Simulation summary

GaSn in P63/mmc, (10-10) surface, 7.6 Å film
functional: DFT (PBE)
work function: 4.06 eV

Ti2GeO6 in C2
functional: DFT (PBEsol)
D_calc: 2.920 g cm⁻³
mean nearest-neighbour distance: 1.781 Å
lattice parameter b: 5.618 Å
∠(a, c) of the conventional cell: 93.78 degrees
mean Ti–neighbor distance (4 nearest neighbors): 1.812 Å

Ni3Te2 in P21/m, (010) surface, 7.5 Å film
functional: DFT (PBE)
remark: doubtful: it includes the strain energy of another functional's geometry
E_surf: 0.90 J m⁻²

F₄KY in #166, (11-20) facet, slab thickness = 4.0 Å
functional: PBE0
calculated bandgap: 9.12 eV

GeSc₂Se₂Te₂ in #160, neutral Te monovacancy (next to 3 Ge), supercell of 28 atoms
functional: r2SCAN+SOC
electronic density of states near the Fermi level (within about 0.4 eV): 0.270 states/eV per atom

S₃Se₃Sn₂Zr, 2D slab
functional: DFT (PBE)
remark: doubtful
EA: 5.63 eV

Sc2YInAl2N6 in P1, C substituting for N (site 2 of 6), 8.33% C
functional: DFT-LDA
calculated widest band gap in the vicinity of the Fermi level: 1.869 eV
calculated E_LUMO − E_HOMO: 0.224 eV

Si4C3Ge in P-4m2, neutral Si vacancy (next to 4 C), 32-atom cell, from the pure elements
functional: DFT (PBEsol)
remark: doubtful
formation enthalpy: 4.20 eV